Simulation summary

GGA-PBE gives CoGa3 [P42/mnm] a net magnetization of 0.00 Bohr magnetons per atom. PBE0 gives europium (Eu) [Im-3m] (remark: in the listed cell's axes, as a mean over any domains of the calculated Cmme structure) a single-crystal elastic constant C11 of 20.0 GPa, a single-crystal elastic constant C12 of 9.4 GPa, a single-crystal elastic constant C13 of 9.4 GPa, a single-crystal elastic constant C33 of 20.0 GPa, a single-crystal elastic constant C44 of 16.5 GPa and a single-crystal elastic constant C66 of 16.5 GPa.